Computed values

We ran HISS on AgCu2LiO4 [Pmm2] (remark: doubtful: it includes the strain energy of another functional's geometry) and found that its energy relative to the composition-weighted average of Cu3AgO4 and Li3AgO4 in their Pmmm forms is -59.42 meV/atom.